Calculations on a neutral aluminum vacancy (4-fold site) in NbNi₂Al₃ [P4/mmm, #123] (24-atom cell, from the pure elements) with MACE-MPA-0 (machine-learned potential) yield a defect formation energy of 2.52 eV.